Computed values

hexagonal Sr$_6$RhGa$_2$ (10$\bar{1}$0) surface [P$\bar{6}$2m, No. 189], 15.3 Å film / r2SCAN meta-GGA / density of states N(E) averaged over approximately E$_F$ ± 0.2 eV: 0.766 states/eV per atom
orthorhombic RuBiPb [Fdd2, No. 43] / HISS / density of states N(E) averaged over approximately E$_F$ ± 0.4 eV: 0.416 states/eV per atom
monoclinic ordered Cd$_{0.8}$Zn$_{0.2}$S$_{0.6}$Se$_{0.4}$ [Cm, No. 8], point defect $\mathrm{V_{Se}}^{0}$ (next to 4 Cd), 30-atom cell / DFT (PBEsol) / calculated widest DOS gap near the Fermi level E$_F$: 1.477 eV / calculated energy gap between occupied and unoccupied states: 1.477 eV
orthorhombic CsNa$_2$Bi [Pmmn, No. 59] / PET-OMAD-S+D3(BJ) (machine-learned potential) (remark: doubtful: it relaxed to a cell whose proportions differ from the given one's by over 8%) / formation enthalpy: -0.41 eV per atom